crystal	space group	theory	formation energy per atom [eV/atom]
HfTiMnIr	P4mm	MACE-MPA-0 (machine-learned potential)	-0.64
V2GeC	P63/mmc	DFT (r2SCAN)	-0.57
WRuNi2	P4/mmm	PET-OMat-S (machine-learned potential)	-0.04
SrMgSb	I4/mmm	DFT (PBEsol)	-0.77
RuNi3Al4	P4/mmm	DFT (r2SCAN)	-0.70
TaCoSi	F-43m	AM05	-0.71
ordered TaAs0.5P0.5	Pmc21	DFT (r2SCAN)	-0.72
ordered YTe0.5S0.5	P63/mmc	WC	-1.85
CdPb3SSeTe2	Cm	DFT (LDA)	-0.40
Al3As3Si3Se2S	P31m	r²SCAN+D3(BJ)	-0.51
Sn2CGe	P3m1	PET-MAD-S 1.6 (machine-learned potential)	0.62
Pb2Fe2OS2F2	I4/mmm	hybrid DFT (HSE06)	-1.42
BeCdSi2Bi4	I-4	DFT (PBEsol)	0.31
V7Cr	P-4m2	DFT (PBEsol)	0.05
In4AlAsN2Sb2	Cm	PET-OMat-S (machine-learned potential)	-0.01
ScAuSn	P63mc	DFT (PBEsol)	-0.76